Calculated properties

* Ta3N5 in Cmcm, Er on Ta's site, on the 4c site with 6 N neighbours at a mean 2.08 Å: HSE06 (remark: this charge state isn't settled) distance from the Er atom to its nearest neighbour, N (charge -2) 2.20 Å, displacement of the Er atom from the lattice site (charge -2) 0.00 Å
* Al7GaN8 in Cm, substitutional erbium on the aluminum site (Er_{Al}), alloy with ordered site occupancy, 2a crystallographic site with 4 adjacent nitrogen atoms, 1.90 Å away on average: r2SCAN distance from the Er atom to its nearest neighbour, N (charge +1) 2.13 Å, displacement of the Er atom from the lattice site (charge +1) 0.16 Å